DFT results

monoclinic HfO$_2$ (space group P2$_1$/c), Nb-H pair ($\mathrm{Nb_{Hf}}$–$\mathrm{H_{i}}$), net spin 0 μB at charge 0 and 1 μB at charge -1 by DFT-HSE06 => acceptor level (0/-1) above E$_v$ 4.27 eV, acceptor level (0/-1) below E$_c$ 1.45 eV
wurtzite AlN (space group P63mc), Ge on Al's site next to a vacancy of N, net spin 1 μB at charge +1 and 0 μB at charge 0 by DD-r2SCAN => donor level (+1/0) above E$_v$ 4.04 eV, donor level (+1/0) below E$_c$ 2.61 eV
GaN, Sc-N pair ($\mathrm{Sc_{Ga}}$–$\mathrm{N_{i}}$), net spin 1 μB at charge 0 and 0 μB at charge -1 by DD-r2SCAN => acceptor level (0/-1) above E$_v$ 2.66 eV, acceptor level (0/-1) below E$_c$ 1.03 eV
ordered Hf$_{0.5}$Zr$_{0.5}$O$_2$ (space group Pc), Ti dopant on a Hf site, net spin 1 μB at charge +1 and 0 μB at charge 0 by DFT-HSE06 (remark: the same atoms are lower as another defect; the host itself traps this carrier about as well) => donor level (+1/0) above E$_v$ 0.55 eV, donor level (+1/0) below E$_c$ 5.07 eV